Simulation summary

[transition-state theory with Eckart tunneling on r2SCAN-D4//ωB97X-D3(BJ)] gas-phase protolysis Sc(Me-amd)3 + CH3OH → Sc(Me-amd)2(CH3O) + HMe-amd, HMe-amd: N,N'-dimethylacetamidine, Me-amd: N,N'-dimethylacetamidinate (remark: the same calculation in ωB97M-V missed its lab check on rates; overstated, as the saddle lies below the reactants): base-10 logarithm of the limiting high-pressure rate constant k∞ in cm³ molecule⁻¹ s⁻¹ at 100 °C = -9.4, base-10 logarithm of the limiting high-pressure rate constant k∞ in cm³ molecule⁻¹ s⁻¹ at 200 °C = -10.0, base-10 logarithm of the limiting high-pressure rate constant k∞ in cm³ molecule⁻¹ s⁻¹ at 300 °C = -10.9, base-10 logarithm of the limiting high-pressure rate constant k∞ in cm³ molecule⁻¹ s⁻¹ at 400 °C = -11.6
[harmonic transition-state theory on RPBE//rev-vdW-DF2] elementary step HCOOH* → COOH* + H* on F-covered Ru(0001) with 11.8 preadsorbed F atoms per nm², 1.02 nm² cell: log10 of the forward rate constant in s⁻¹ at 200 °C = -7.2, log10 of the forward rate constant in s⁻¹ at 300 °C = -3.9, log10 of the forward rate constant in s⁻¹ at 400 °C = -1.5, log₁₀(k_−1/s⁻¹), reverse step, per site with θ = 1 for each reacting adsorbate, T = 300 °C = 7.4